First-principles data

Within DFT (PBEsol), the Si3C(11-20) surface in P-6m2, hexagonal (5.1 Å film) (remark: doubtful) is found to have a density of states within about 0.2 eV of the Fermi level of 0.367 states/eV per atom.

Within HSE06 hybrid DFT, the Al6Au2Pd(100) surface in Immm, orthorhombic (4.2 Å film) is found to have a density of states within about 0.2 eV of the Fermi level of 0.464 states/eV per atom.

Within r2SCAN+SOC, the AuNb8(101) surface in I4/mmm, tetragonal (12.7 Å film) is found to have a density of states within about 0.2 eV of the Fermi level of 0.962 states/eV per atom.

CoTiSi4 in R-3m, rhombohedral was studied in DFT (PBEsol), where its density of states within about 0.2 eV of the Fermi level equals 0.315 states/eV per atom, its shear modulus (Hill average) equals 79.78 GPa, its Young's modulus (Hill average) equals 203.2 GPa, its elastic constant C11 equals 224.9 GPa, its elastic constant C12 equals 129.6 GPa and its elastic constant C13 equals 77.59 GPa.